Calculated properties

Y2O2Te (I4/mmm) by HSE06 => calculated smallest direct gap 3.06 eV, calculated SOC-corrected band gap 1.65 eV